Calculated properties

formula; case; theory; ECN(P); average bond length l_av of P [angstrom]
zb Al0.67Sc0.33N with 4.17% anion substitution by P; σ = 0, single SQS configuration, Al32Sc16P2N46; r²SCAN+rVV10; 4.0; 2.274